DFT (r2SCAN) gives half-Heusler MgAuSn a 633 nm reflectivity contrast between light polarizations of 0 points.

DFT (r2SCAN) predicts that the (10-12) surface of Sc3As2Te (P63/mmc) has a vacuum work function of 2.95 eV.

DFT (r2SCAN) predicts that YSc2ON2 (No. 156) has a lowest plasma energy ħω_p over all polarisations of 3.24 eV, a middle principal plasma frequency normalised by the highest of 1, a solar-weighted absorptance of a planar surface of 42 %, a visible light transmittance of a film 10 nm thick of 92 %, a localized surface plasmon resonance quality factor −ε_1/ε_2 at 633 nm of 1.85 and a spectral reflectance at 633 nm of 62 %.

DFT (r2SCAN) gives the ZnGe3As2(103) surface (No. 119) a surface energy per unit area of 0.87 J m-2.

DFT (r2SCAN) gives Ta3V3C (No. 123) an incompressibility of 202 GPa.

r²SCAN+rVV10 predicts that BiSbTe4 (No. 8) has a total magnetic moment per atom of 0.00 μB/atom.

r²SCAN+rVV10 with independent particles and HSE06's gap, where absorption reaches 1 per μm predicts that potassium ditelluride (K2Te2) (No. 55) (remark: by direct transitions alone, 0.68 eV above the indirect gap) has a photon energy at which the absorption coefficient reaches 1 μm⁻¹ of 2.16 eV.

r²SCAN with the coupling to phonons gives Ti4NbN4 (No. 156) a linear specific heat coefficient γ_el (r2SCAN, incl. any SOC correction) of 14.92 mJ/(mol K²).

DFT-PBEsol gives β-MoGe2 (I4/mmm) a total magnetic moment per atom of 0.00 μB/atom.

r²SCAN+rVV10 predicts that GeTe2 (Ibam) has a V/N of 34.6 Å³ per atom.

r²SCAN+rVV10 predicts that the BiGeTe3(0001) surface (No. 162) has an ionisation energy of 5.25 eV.

DFT (r2SCAN) gives Na5LiB6O12 (C2) a formation energy from the elements of -2.43 eV atom⁻¹.

DFT (r2SCAN) predicts that MgZnSi (No. 65) has a formation energy from the elements of 0.16 eV atom⁻¹.

DFT (r2SCAN) gives erbium monosilicide (ErSi) (No. 62) a hardening of the highest Raman-active phonon for 1% linear compression of 19.5 cm-1.

r²SCAN+rVV10 gives the Pt8Te(310) surface (No. 139) a vacuum work function of 4.99 eV.

DFT (r2SCAN) predicts that NbMoC2 (P63/mmc) has a V/N of 10.7 Å³ per atom.

DFT (r2SCAN) gives the (11-21) surface of CaBi5 (P-3m1) a surface energy per unit area of 0.15 J m-2.

DFT (r2SCAN) gives Na3CaSi8 (No. 164) a lowest plasma energy ħω_p over all polarisations of 3.29 eV, a middle principal plasma frequency normalised by the highest of 1, a solar-weighted absorptance of a planar surface of 63 %, a visible light transmittance of a film 10 nm thick of 60 %, a localized surface plasmon resonance quality factor −ε_1/ε_2 at 633 nm of 0.00 and a spectral reflectance at 633 nm of 24 %.

r²SCAN+rVV10 gives the Mg2ScS3(10-18) surface (No. 194) a vacuum work function of 2.84 eV.

isotropic Eliashberg theory in r²SCAN predicts that Ti3VSi4 (No. 6) has a r2SCAN-based critical temperature within the isotropic Migdal–Eliashberg formalism of 0.0 K.

DFT (r2SCAN) predicts that Cu3BS4 (P-43m) has an incompressibility of 104 GPa.

DFT (r2SCAN) gives ScTi3N3 (Cm) a theoretical density of 4.80 g/cc and a DOS at the Fermi level of 0.405 per eV per atom.

hybrid DFT (HSE06) predicts that LaSbSiO6 (No. 14) has a formation energy from the elements of -2.54 eV atom⁻¹.

DFT (r2SCAN) gives the (10-12) surface of MgAs2O6 (P-31m) a surface energy per unit area of 0.92 J m-2.

Meep, on r²SCAN with the gap of VASP's LAK gives Gd2ZnAs2O (No. 166) (gap: own, wavelength: 248, period: 100, width: 30, height: 150) a 248 nm extinction ratio as a wire-grid polarizer of 33.7 dB and a wire-grid transmittance T at λ = 248 nm of 44 %.

anisotropic Eliashberg theory in r²SCAN gives HgZn10Tl (No. 141) a r2SCAN superconducting critical temperature from the anisotropic Eliashberg equations of 0.7 K.

hybrid DFT (HSE06) gives Hg4MoO5 (No. 13) a computed minimum direct band gap of 2.25 eV and a computed band gap in the presence of spin-orbit coupling of 1.90 eV.

HSE06 with spin-orbit coupling where it matters, averaged at 300 K, over all directions gives AgNbS2 (No. 160) (carriers: both) an average effective mass of holes with the HSE06 hybrid functional of 0.63 m_0.

r²SCAN with the gap of HSE06, with independent particles predicts that LiGaN (No. 164) (gap: HSE06, wavelength: 225, period: 100, width: 30, height: 150) has a refractive index n of the film at 225 nm of 2.96 and an imaginary part of the film's refractive index at 225 nm of 0.92.

a learned potential, on a structure that the potential relaxed and DFT didn't predicts that FeBe2AlB2 (Imm2) has an equilibrium volume V_0 from ML force field relaxation only (no DFT relaxation) of 7.82 Å³ per atom, an E_f (MLIP energy and geometry, not DFT-relaxed) of -0.074 eV atom⁻¹ and a MLIP energy above competing phases (MLIP-relaxed structure, no DFT relaxation) of 130 meV atom⁻¹.

DFT (r2SCAN) gives LuCuTe2 (No. 160) a total magnetic moment per atom of 0.00 μB/atom.

PBEsol, Reuss's bound at 300 K gives calcite-type lutetium borate a PBEsol-calculated K_Reuss at 300 K of 145.7 GPa.